Calculated properties

the reaction CH3OH* → CH3O* + H* on Mo(110) precovered with 8.0 O per nm², 1.12 nm² cell by r²SCAN+rVV10//rev-vdW-DF2 (remark: the same calculation in rev-vdW-DF2 missed its lab check on clean surfaces' barriers; any barrier to entering the layer is left out) => transition-state energy referenced to the vapor-phase reactant -0.40 eV
amorphous Ga-Zn-O with Ga:Zn = 2:1, Ga atom (bonded to 5 O; 3.30 Å from the defect) at an O vacancy holding one H (charge +1; as H on metal; the missing O was bonded to 2 Ga and 1 Zn; nearest metals Ga at 1.7 Å, Zn at 2.0 Å, Ga at 2.5 Å, Zn at 2.9 Å and Ga at 3.1 Å) by HSE06 on r²SCAN geometries (remark: such values missed their lab check; a learned potential made the glass; includes a lasting rearrangement of the glass) => C_Q (e²qQ/h) of ⁷¹Ga 18.0 MHz
hexagonal vanadium disilicide (space group P6222), C_i defect, in equilibrium with CH4 and H2 at 1 bar each, compound phases excluded by r²SCAN (remark: not checked against measurements) => log₁₀ ceq (dissolved C atoms per host atom, T = 100 °C) -44.9, log₁₀ ceq (dissolved C atoms per host atom, T = 400 °C) -22.7, log₁₀ ceq (dissolved C atoms per host atom, T = 800 °C) -12.2
hydrogen interstitial near the heterointerface of an amorphous HfO2 film on amorphous In2O3, 3.4 Å from interface 1 in a-HfO2, bonded to 1 O for q = +1 and to 2 Hf for q = -1 by HSE (remark: one site in one model; its depth differs with its charge) => total spin magnetisation in charge state +1 0.00 Bohr magnetons, shortest interatomic distance from the H atom to a bonded neighbour, O, charge state +1 0.982 Å, atomic charge of H in the intrinsic atomic orbital basis, charge state +1 0.37 e
alpha-alumina (space group R-3c), C_O–H_i complex, total magnetic moment 1 μB for q = -2 and 0 μB for q = -3 by r²SCAN (remark: one charge is never the lowest (negative U); the pair isn't bound at some charges; this method missed its lab check) => (-2/-3) triple acceptor level above the valence band 4.65 eV, (-2/-3) triple acceptor level below the conduction band 2.50 eV
beta-Ga2O3 (space group C2/m), In on Ga's site next to a vacancy of Ga, charge -2, spin 1/2, on the Ga site with 4 O at a mean 1.84 Å and the Ga site with 6 O at a mean 2.00 Å, about Cs symmetry, nucleus: O with 4 Ga at 1.87 to 2.10 Å, 2.72 Å from the atom with the most spin, mean of 2 alike by HSE => ¹⁷O isotropic hyperfine coupling constant -4.25 MHz, A_dip(¹⁷O) (A∥ = A_iso + 2A_dip) -5.03 MHz, eQV_zz/h at the ¹⁷O nucleus -2.33 MHz, electric field gradient asymmetry parameter 0.34, spin-up minus spin-down electron count in the atom's Voronoi cell 0.026 electrons, atomic s spin population ρs (PAW sphere) 0.001 electrons
Ru(acac)3 adsorbed on Ru(10-15) precovered with 5.9 CO per nm², 1.69 nm² cell, acac: acetylacetonate by rev-vdW-DF2 => adsorbate net charge from Bader charge analysis -0.82 e, ΔWF on adsorption -2.39 eV, highest harmonic vibrational frequency of the adsorbate 3123 1/cm
Ge on the Al site at the (112)[1-10] symmetric tilt grain boundary in θ-CuAl2, solute on the Al site 1.3 Å away from the interface plane, boundary area of 0.83 nm² per solute atom by r²SCAN (remark: not checked against measurements) => E_seg vs. substitutional solute in bulk CuAl2 (E_seg < 0: segregation favored) 0.01 eV
the aqueous cleavage of the Zr-O bond of Zr(OH)3-OZr(OH)3 (a cluster model of ZrO2) by OH⁻, 4 further explicit waters, etchant at 1 mol/L, hydrolysis by ωB97M-V/C-PCM//B3LYP-D4 (remark: this method missed its lab check; the change with temperature is unreliable; the metal has fewer neighbors than in many solids, so may react far more easily than its film; the metal may hold too few waters; ωB97M-V's barriers on metals are below measured ones; forms with a further bridge, which can be much lower, were left out) => log10 of the pseudo-first-order Eyring rate constant per bond in s⁻¹ at 80 °C and 1 mol/L etchant 6.3
interstitial H in amorphous In-Zn-O with an In/Zn atomic ratio of 1/2, N = 156 atoms, sample 6 by DD-PBE0 + transition-state theory with r²SCAN prefactors (remark: a learned potential made the glass; the activation energy is too high, to judge by measurements) => defect diffusivity at 100 °C in charge state +1, as log10(D in cm²/s) -16.4, defect diffusivity at 200 °C in charge state +1, as log10(D in cm²/s) -13.1, defect diffusivity at 300 °C in charge state +1, as log10(D in cm²/s) -10.9, defect diffusivity at 400 °C in charge state +1, as log10(D in cm²/s) -9.3
orthorhombic titanium disilicide (space group Cmcm), C interstitial migration, C adjacent to 3 Si and 1 Ti at the highest saddle for diffusion parallel to the (010) plane by r²SCAN => d_min(C-Si) 1.83 Å, d_min(C-Ti) 1.97 Å, C offset from the nearest ideal Si position 1.70 Å, jump length of C 1.85 Å
gas-phase protolysis Ir(acac)3 + HI → Ir(acac)2I + Hacac, Hacac: acetylacetone (enol), acac: acetylacetonate by r²SCAN-D4//ωB97X-D3(BJ) (remark: the same calculation in ωB97M-V missed its lab check on activation energies) => enthalpy of the singlet transition state relative to the separated reactants at 298 K 89.3 kJ/mol
ordinary near-interface O atom in the a-Al2O3/SnO(001) system, 1.5 Å into the amorphous Al2O3 from interface 2, total charge +1, reaction: O-H → H on another O, sought towards the channel's middle by r²SCAN+rVV10 + transition-state theory with a kT/h prefactor (remark: one path at one site in one model; not checked against measurements) => log₁₀ of the forward reaction rate (s⁻¹) including zero-point energy at 125 °C -5.1, log₁₀ of the forward reaction rate (s⁻¹) including zero-point energy at 400 °C 2.5, log10 k_−1 (k_−1 in s⁻¹, reverse step, ZPE-corrected) at 125 °C -7.2, log10 k_−1 (k_−1 in s⁻¹, reverse step, ZPE-corrected) at 400 °C 1.3
polar o-Hf0.5Zr0.5O2 co-doped with cation-site Al (3.12%) and anion-site H (1.56%), stress-free, one SQS (Zr16Hf15AlO63H), homogeneous switching, polar layers become spacers and spacers become polar by HSE06 on r²SCAN+rVV10 geometries (remark: another path to the same state is lower) => calculated band gap Eg (at the transition state) 6.11 eV
tetragonal (P42/nmc) HfO2:La with La at a cation-site fraction of 12.5% and compensating V_O at an O-site fraction of 3.12%, lattice-matched to the polar phase's (001) plane under +2% biaxial strain, own minimum-energy orientation, cation disorder from a single Hf28La4O62 SQS by r²SCAN+rVV10 (remark: this method missed its lab check; the polar phase is strongly distorted; the tetragonal cell is distorted, and is tetragonal only on average) => total energy relative to the ferroelectric orthorhombic (Pca2_1) film -11.9 meV per formula unit
amorphous In-Zn oxide (In:Zn = 1:3), Zn atom (bonded to 4 O; 3.99 Å from the defect) at an O vacancy (charge 0; the missing O was bonded to 2 In and 1 Zn; nearest metals In at 2.0 Å, In at 2.1 Å, Zn at 2.6 Å, Zn at 2.8 Å and Zn at 3.4 Å) by HSE06 on r²SCAN geometries (remark: such values missed their lab check; a learned potential made the glass; it may ionize in a larger cell) => QCC C_Q for Zn-67 20.5 MHz